Simulation summary

- InAuO in Cmme, at 12 GPa: GGA-PBE average DOS within approximately ±0.2 eV of the Fermi level 0.133 states/eV per atom
- Ta4MoS10, 2D slab, biaxial strain ε∥ = +3.2%: DFT-LDA electron work function 6.26 eV
- ZnNi2O4 in Fd-3m, no spin: GGA-PBE (remark: doubtful) average DOS within approximately ±0.4 eV of the Fermi level 0.830 states/eV per atom
- AlIn3P4 in Cm: DFT-LDA orientationally averaged effective hole mass (harmonic average) 0.243 m₀
- Mg2ZnCl6 in C2/m, +2% biaxial strain parallel to (100), zero out-of-plane strain: HSE06@PBE calculated direct band gap 6.105 eV
- Ag3CuI4 in P-43m, +2.4% biaxial strain in the (110) plane: GGA-PBE density ρ 5.328 g/cc, nearest-neighbor distance averaged over all atoms 2.750 angstrom, shortest bond length from Ag to its first coordination sphere 2.883 angstrom, distance from Ag to its farthest first-shell neighbor 2.893 angstrom, out-of-plane strain ε⊥ for the (110) orientation -2.515 %
- Mn3AuZn2 in P-3m1: GGA-PBEsol atomic volume 14.1 Å³/atom
- GaAlAs2 in Cm, under uniaxial strain of -1.6% in the [100] direction: DFT-LDA electron effective mass m* 0.06 m₀
- ScYGaN3 in P3m1, on the lattice of ScInGaN3: GGA-PBEsol ε(0) 41.6
- ErNbMo2 in P2/m: GGA-PBEsol atomic volume 17.6 Å³/atom
- Ba2SrTi3O9 in Pm, -2.4% biaxial strain parallel to (001): rigid-ion Morse (force field) (remark: doubtful) atomic volume 12.3 Å³/atom
- HfNb2V3N6 in P3m1, under uniaxial strain of +2% in the [11-20] direction: GGA-PBE mean ε_trans -0.442 %
- omega-hafnium metal: CHGNet 0.3.0 (machine-learned potential) lowest optical phonon frequency at Γ (imaginary shown as negative) -44.24 cm⁻¹
- Sn4S3Se in R-3m, at 1.5 GPa: GGA-PBE a 4.137 angstrom, c-axis lattice parameter 40.48 angstrom, density ρ 5.398 g/cc, nearest-neighbor distance averaged over all atoms 2.914 angstrom
- FeCu3Co4Mn4Ni4 in I4mm, at 10 GPa: r²SCAN total magnetic moment per atom 1.56 μB per atom
- BaPS3 in P21/c: GGA-PBE orientationally averaged effective hole mass (harmonic average) 1.314 m₀